- germanium selenide (GeSe), 2D sheet, constrained to the GeS lattice: r2SCAN (remark: doubtful) mean electron mass 0.26 electron masses